## Lu3B5O12 (Pmna)
r²SCAN results
energy above hull: 0.0 meV/atom
cohesive energy: 7.05 eV/atom
density: 7.08 g/cm³

## Sc2MgZr3 (Cmcm)
r²SCAN results
site moments (Mg): 0.04 μB

## K2MoBr4Cl2 (C2/m)
r2SCAN+U+rVV10 shifted to the HSE06 gap results
refractive index at long wavelengths: 2.03
electronic permittivity: 4.14
refractive index at 589 nm: 2.38
birefringence at long wavelengths: 0.047
birefringence at 589 nm: 0.420
onset of direct absorption at 1 per μm: 1.71 eV

## cubic Ni-I boracite (Ni3B7O13I)
r2SCAN+U results
energy above hull: 0.0 meV/atom
density: 4.45 g/cm³
formation energy with spin-orbit coupling: -2.253 eV/atom

## Zr6GaBi (Pm-3)
r²SCAN results
states at the Fermi level: 0.88 per eV per atom

## Cs2Pd(CO3)2 (C2/m)
r²SCAN results
mean Bader basin volume (Cs): 36.3 Å³
mean Bader basin volume (Pd): 19.9 Å³
mean Bader basin volume (C): 3.3 Å³
mean Bader basin volume (O): 15.5 Å³

## Zr3RhPt2ZnIn2 (Amm2)
r²SCAN results
mean Bader basin volume (Zr): 14.2 Å³
mean Bader basin volume (Rh): 20.5 Å³
mean Bader basin volume (Pt): 25.3 Å³
mean Bader basin volume (Zn): 14.5 Å³
mean Bader basin volume (In): 19.5 Å³

## La3RuAl3Ge2 (P-62m)
r²SCAN results
interband ε2 (3 eV): 23
interband ε2 (5 eV): 7.8